* VRh2Pd (P4/mmm): PBEsol+SOC (remark: doubtful: it includes the strain energy of another functional's geometry) formation energy -0.29 eV/atom
* Sr2La4Pd3Pt3 (I4/mmm): PET-MAD-S 1.6 (machine-learned potential) formation energy -0.93 eV/atom
* ZnSnBi2 (I-42d): r²SCAN+rVV10 formation energy 0.08 eV/atom
* LaLuFe2O6 (R32): DFT-LDA (remark: doubtful: it includes the strain energy of another functional's geometry) formation energy -2.57 eV/atom
* Rb3KBr4F4 (Amm2): r2SCAN meta-GGA formation energy -2.02 eV/atom
* MgPtCuTl (F-43m): PBEsol+SOC formation energy -0.16 eV/atom
* In3AlSbAs3 (Amm2): DFT-LDA formation energy -0.20 eV/atom
* aluminium antimonate (P3121): vdW-DF2 formation energy -2.17 eV/atom
* Ca3SrTaNbO9 (P3m1): DFT (PBEsol) formation energy -2.90 eV/atom
* In2PbF4 (I4/mmm): rVV10 formation energy -2.13 eV/atom
* Zr3Te4 (R-3m): rVV10 formation energy -0.61 eV/atom
* TiWAu (P-3m1): DFT-LDA formation energy -0.12 eV/atom
* NaLiIn2O4 (I-4): DFT (PBEsol) formation energy -1.60 eV/atom
* AgAlSe2O8 (C2/m): DFT (PBEsol) formation energy -1.10 eV/atom
* CuPt7Ge2 (Cm): r²SCAN+rVV10 formation energy -0.22 eV/atom
* KPdS6Br (P312): SevenNet-0 (machine-learned potential) formation energy 0.18 eV/atom